Computed values

Calculations on Cs$_2$SiH$_5$F (I4mm) with r2SCAN shifted to the HSE06 gap yield a photon energy hν at the 1 per micron onset of direct absorption of 4.98 eV, a theoretical energy difference ΔE (absorption onset minus band gap) of 0.98 eV, a photon energy hν at the 10 per micron onset of direct absorption of 5.19 eV, a 589 nm absorption coefficient due to k-conserving transitions of 0.00 per μm and an ideal solar cell efficiency for a 0.5 μm thick absorber with direct absorption only of 0.0 %.
With DFT (r2SCAN), we obtain for Ba$_2$PtCuZn$_6$ (R$\bar{3}$m) a reflectivity (450 nm) of 43 %, a reflectivity (550 nm) of 58 %, a reflectivity (633 nm) of 59 % and a reflectivity (650 nm) of 59 %.
With DFT (r2SCAN), we obtain for Ba$_2$SrCaAu (P4/mmm) a per-atom electron population of the occupied Ba(5p) states of 6.0, a barycentre of the filled part of the Ba 5p band referenced to the Fermi energy of -14.61 eV, a per-atom electron population of the occupied Au(5d) states of 9.8 and a barycentre of the filled part of the Au 5d band referenced to the Fermi energy of -5.17 eV.
With r2SCAN+rVV10, we obtain for Ba$_3$Y$_3$ScSe$_8$ (R$\bar{3}$m) a DOS at E$_F$ of 0.30 per eV per atom.